First-principles data

Cu3TaSe3S in R3m by DFT (r2SCAN) → shear modulus of elasticity 25 GPa, E 62 GPa
CuCoFe2 in P4/mmm by DFT (r2SCAN) → shear modulus of elasticity 62 GPa, E 167 GPa
FeCoF6 in P-1 by r2SCAN+U → shear modulus of elasticity 36 GPa, E 80 GPa
TiHfSr4O8 in P4/mbm by DFT (r2SCAN) → shear modulus of elasticity 72 GPa, E 182 GPa
PtSiS in Pca21 by DFT (r2SCAN) → shear modulus of elasticity 91 GPa, E 228 GPa
PuCmFe4 in F-43m by DFT (r2SCAN) → shear modulus of elasticity 21 GPa, E 60 GPa
SrFe5OsO11 in P-3m1 by r2SCAN+U → shear modulus of elasticity 69 GPa, E 182 GPa
Ni3Sr6O11 in Immm by DFT (r2SCAN) → shear modulus of elasticity 61 GPa, E 157 GPa